Computed values

Task: estimate the r2SCAN+rVV10 result for a surface Ta atom (bonded to 5 N, and to N of the adsorbate; 0.5 Å below the adsorbate-free surface's top heavy atom) beside reacted SiMe3(NMe2) (split into C3H9Si (on N) and C2H6N (on Ta)) on bare cubic TaN(100), distorted (coverage 0.65 per nm²) (remark: the thin slab distorts; the surface is metastable, as it has a lower form; other products may be lower).
Answer: shortest bond length Ta-N 2.23 Å, longest bond length Ta-N 2.38 Å and bond length Ta-N (to the adsorbate) 2.12 Å